DFT-HSE06 predicts that C$_{3}$N$_{2}$S$_{6}$ (P1) has a computed band gap of 1.39 eV.
DFT-PBE gives InNi$_{2}$Ti$_{2}$ (P4/mbm) a computed band gap of 0.00 eV.
r2SCANh predicts that RbCu3O2 (P-3m1) has a computed band gap of 2.46 eV.
DFT-HSE06 gives Cs4Al3Cl13 (R3) a computed band gap of 6.12 eV.
DFT-r2SCAN predicts that Ge$_{3}$LiMn$_{8}$ (Immm) has a computed band gap of 0.00 eV.
r2SCAN+D4 gives Cl$_{8}$N$_{2}$O$_{4}$S$_{5}$ (P1) a computed band gap of 2.30 eV.
DFT-HSE06 gives BaO$_{6}$Pa$_{2}$ (P-3m1) a computed band gap of 4.90 eV.
DFT-HSE06 gives Y2Mg6S9 (P-31m) a computed band gap of 3.26 eV.
DFT-HSE06 predicts that BrIrS (C2/m) has a computed band gap of 1.82 eV.
DFT-PBE gives MgS$_{2}$Zn (P4$_{1}$2$_{1}$2) a computed band gap of 2.76 eV.
DFT-r2SCAN gives Hg$_{4}$O$_{4}$S (P1) a computed band gap of 1.28 eV.
DFT-PBE predicts that Br$_{4}$Eu$_{6}$O$_{5}$ (P-4m2) has a computed band gap of 0.00 eV.
DD-r2SCANH with spin-orbit coupling gives Rb2NbSCl5 (I4mm) a computed band gap of 4.39 eV.
DD-RSH-CAM with spin-orbit coupling predicts that Ga$_{2}$SSe (P-3m1) has a computed band gap of 2.41 eV.
DFT-HSE06 predicts that Rb$_{2}$S$_{2}$Te (C2/c) has a computed band gap of 1.87 eV.
an optimally tuned hybrid with spin-orbit coupling predicts that CaO$_{5}$Rb$_{4}$Tl$_{4}$ (C2/m) has a computed band gap of 1.72 eV.
DD-r2SCANH with spin-orbit coupling predicts that Ba$_{2}$BiLaO$_{6}$ (Fm-3m) has a computed band gap of 4.57 eV. When Ba2BiLaO6 (phase not stated) is measured, the optical gap is 1.77 eV (powder, square-root (indirect-type) extrapolation, diffuse reflectance).
DFT-r2SCAN predicts that GaMgU (P-62m) has a computed band gap of 0.00 eV.
DFT-HSE06 gives Bi$_{2}$ClF$_{6}$Rb (P-3m1) a computed band gap of 5.74 eV.
GW (G₀W₀@r2SCAN) gives Ba$_{2}$RhSe$_{6}$Ta (P-3m1) (start: r²SCAN) a computed band gap of 1.19 eV.
DFT-PBE gives scheelite-type KO$_{4}$Tc a computed band gap of 3.41 eV.
DFT-HSE06 gives BrHg$_{4}$I$_{7}$ (Pmm2) a computed band gap of 2.01 eV.
DFT-r2SCAN predicts that GeLu$_{2}$O$_{6}$Zn (P2$_{1}$/c) has a computed band gap of 4.12 eV.
r2SCAN+rVV10 predicts that MnCrOCl5 (P1) has a computed band gap of 0.95 eV.
DD-r2SCANH with spin-orbit coupling gives CoH$_{6}$La (R-3m) a computed band gap of 3.56 eV.
DD-r2SCANH gives AlO$_{4}$P (P6$_{3}$mc) a computed band gap of 10.56 eV. As measured, AlO4P (phase not stated) has an optical gap of 8.1 eV.
DFT-HSE06 gives Ca$_{2}$O$_{4}$Zr (Cmc2$_{1}$) a computed band gap of 4.60 eV.
DFT-r2SCAN gives CeGeO$_{8}$Zr$_{2}$ (I-42m) a computed band gap of 2.09 eV.
GW (G₀W₀@r2SCAN) gives Rb$_{2}$Se$_{4}$Te (C2/m) (start: r²SCAN) a computed band gap of 1.98 eV.
DFT-HSE06 gives CsF$_{6}$Ta (P6$_{3}$/mmc) a computed band gap of 8.82 eV.
DFT-PBEsol gives KBaRuH7 (P-421m) a computed band gap of 2.37 eV.
DFT-HSE06 gives CuTe$_{4}$TlZn$_{2}$ (I-42m) a computed band gap of 0.79 eV.